The (110) surface of Ba4GaO (space group Pmn21) (12.4 Å film) was studied in HSE12s (remark: doubtful: it includes the strain energy of another functional's geometry), where its specific surface energy equals 0.4 J/m². an intermetallic SrNiAl$_2$(11$\bar{2}$0) slab (space group R3m) (10.5 Å thick film) was studied in r2SCAN, where its average nearest-neighbor distance equals 2.562 Å, its distance between the top and bottom atomic planes of the slab equals 9.386 Å and its minimum interatomic distance equals 2.355 Å. Within r²SCAN+D3(BJ), Hf$_2$PtS$_2$Te$_3$Se (space group Cm) is found to have a mean Se–neighbor distance (3 nearest neighbors) of 2.592 Å and a mean Te–neighbor distance (3 nearest neighbors) of 2.840 Å. Within MS1, an intermetallic SrNiCu$_2$(11$\bar{2}$0) slab (space group R3m) (10.3 Å thick film) is found to have a WF of 3.2 eV. an intermetallic Ca$_2$ScCu$_9$(100) slab (space group C2/m) (4.1 Å thick film) was studied in vdW-DF2, where its WF equals 3.7 eV. Within PBEsol, a copper molybdate-III(010) slab (4.8 Å thick film) (remark: not the ground state; doubtful: two programs disagree under PBEsol) is found to have a net magnetization of 0.0 Bohr magnetons per atom. Within HSE06, neutral Sn on the Fe site in intermetallic FeCoSn$_4$ (space group I422) (supercell size: 24 atoms) (remark: doubtful) is found to have a total spin magnetic moment of the cell of 13.81 Bohr magnetons. Within BEEF-vdW, the (0001) surface of Ir2CoAl4 (space group R-3m) (13.3 Å film) is found to have a specific surface energy of 1.6 J/m². Within r2SCAN, the (100) surface of Ni2MnGa (space group I4/mmm) (5.6 Å film) is found to have a net magnetization of 1.1 Bohr magnetons per atom. Within PET-MAD-S 1.6 (machine-learned potential), intermetallic Sr$_3$LiPd$_3$ (space group Cmcm) is found to have an atomic volume of 25 Å³/atom. Within HSE12s, a LaYAsSb(11$\bar{2}$0) slab (space group R3m) (4.3 Å thick film) is found to have a calculated direct band gap of 1.434 eV. NaYSSe (space group R3m) was studied in LDA, where its calculated E$_g$ equals 1.8 eV.